Simulation summary

compound  symmetry  case  expt.  theory  remark  calculated E$_{gap}$ [eV]
Sr$_2$HfNiO$_6$  P4/mmm  P4/mmm order with 67% unlike pairs  -  PBEsol+DMFT  -  0.00
NpOSe  P4/nmm  +0.8% uniaxial strain along [100]  -  TASK  doubtful  0.00
V$_5$Ru$_4$Co  P4/mmm  -2.25% biaxial strain in the (001) plane, other dimensions held  -  DFT-PBEsol  -  0.00
Pt$_2$Si  P$\bar{6}$2m  +4.5% shear strain between [1-100] and [0001]  -  BEEF-vdW  -  0.00
Y$_3$ScO$_6$  R$\bar{3}$  -  -  DFT-HSE06  -  6.22
La$_3$Cu$_2$Sn$_4$  C2/m  -  -  r2SCAN+rVV10  -  0.00
C$_2$Cl$_4$N$_3$P  Cmcm  +1.5% biaxial strain in the (010) plane  -  HISS  -  5.48
Sn$_8$GePb$_7$  P$\bar{4}$  -  -  optPBE-vdW  -  0.00
Co$_2$FeSi  Pm$\bar{3}$m  -  -  BEEF-vdW  -  0.00
Cu$_2$Se$_3$  Immm  -  -  HSE03+SOC  -  0.00
PbGeS$_2$O$_8$  R$\bar{3}$m  -  -  DFT-HSE06  -  4.27
NbMo3Se6Te2  P3m1  +1.6% biaxial strain in the (0001) plane, other dimensions held  -  r2SCAN+D3(BJ)  -  0.00
Xe  Fmmm  -  Xe (solid): band gap = 9.28 eV (Wannier exciton series limit, exciton absorption spectra)  DFT (LDA)  -  5.80
C$_{10}$H$_9$NO$_2$  P2$_1$  at 4 GPa  -  BEEF-vdW  -  2.63
Cu$_2$CdSiS$_4$  Pmn2$_1$  -  band gap = 2.45 eV (orthorhombic)  DFT-HSE06  -  2.37
SiGe  P$\bar{6}$m2  +1.5% biaxial strain in the (10-10) plane  Si0.5Ge0.5 (alloy, amorphous): optical gap = 1.45 eV (film, hydrogenated a-Si,Ge:H, about 50 at.% Ge, glow discharge, Tauc plot)  LDA (VWN)  -  0.17
Cu$_2$SnS$_2$Te  Imm2  -  -  DFT-r2SCAN  doubtful: the gap is so narrow that the bands may be crossed or inverted  0.11
WMo$_7$  Fm$\bar{3}$m  -  -  DFT-HSE06  -  0.00
NbVO$_5$  P4/nmm  +1% uniaxial strain along [001]  -  GW (G₀W₀@r2SCAN)  -  3.25
Li$_2$InBiCl$_6$  R$\bar{3}$  -  -  DD-r2SCANH  -  4.89
Co$_3$Ru  P$\bar{6}$m2  -  -  mBEEF  -  0.00
hexagonal ZrO  -  +1% biaxial strain in the (0001) plane  -  MGGAC  -  0.00
CBrN  P4/nmm  -  -  DD-PBE0  -  8.74
TiSnS$_4$  I$\bar{4}$  -  -  B3PW91  -  2.25